DFT results

Q: What does r2SCAN+D3(BJ) give for monoclinic ordered WS<sub>0.5</sub>Se<sub>1.5</sub> in C2/m, monoclinic?
A: The orientationally averaged effective hole mass (harmonic average) is 0.798 m_e.